First-principles data

Ni2In-type Zr2Al, crystal structure from r2SCAN by HSE06 + Boltzmann transport with a constant mean free path (remark: the same calculation in r2SCAN missed its lab check; a component's sign depends on the scattering that is assumed) → weak-field ordinary Hall coefficient at 295 K with the magnetic field along the a axis 0.347 ×10⁻¹⁰ m³/C, low-field ordinary RH (295 K, H ∥ c) 3.69 ×10⁻¹⁰ m³/C, orientation-averaged normal Hall coefficient at 295 K (low field, negative for n-type conduction) 1.46 ×10⁻¹⁰ m³/C
YZnSn2 (P4/nmm), r2SCAN structure by LAK + Boltzmann transport with a constant mean free path (remark: the same calculation in r2SCAN missed its lab check) → weak-field ordinary Hall coefficient at 295 K with the magnetic field along the a axis 3.50 ×10⁻¹⁰ m³/C, low-field ordinary RH (295 K, H ∥ c) 2.08 ×10⁻¹⁰ m³/C, orientation-averaged normal Hall coefficient at 295 K (low field, negative for n-type conduction) 3.03 ×10⁻¹⁰ m³/C
SrGe2 (P-3m1), r2SCAN structure by r2SCAN + Boltzmann transport with a constant relaxation time (remark: this method missed its lab check on Hall coefficients for a constant mean free path; the mean Hall coefficient's sign depends on the scattering that is assumed; so anisotropic that a polycrystal's value can lie far from the mean) → weak-field ordinary Hall coefficient at 295 K with the magnetic field along the a axis 93.7 ×10⁻¹⁰ m³/C, low-field ordinary RH (295 K, H ∥ c) 45.6 ×10⁻¹⁰ m³/C, orientation-averaged normal Hall coefficient at 295 K (low field, negative for n-type conduction) 77.7 ×10⁻¹⁰ m³/C
TaMoN (P4/nmm), crystal structure from r2SCAN by HSE06 + Boltzmann transport with a constant relaxation time (remark: the same calculation in r2SCAN missed its lab check on Hall coefficients for a constant mean free path; the lattice has imaginary phonons at 295 K in one or more functionals; so anisotropic that a polycrystal's value can lie far from the mean) → weak-field ordinary Hall coefficient at 295 K with the magnetic field along the a axis -0.951 ×10⁻¹⁰ m³/C, low-field ordinary RH (295 K, H ∥ c) -1.27 ×10⁻¹⁰ m³/C, orientation-averaged normal Hall coefficient at 295 K (low field, negative for n-type conduction) -1.06 ×10⁻¹⁰ m³/C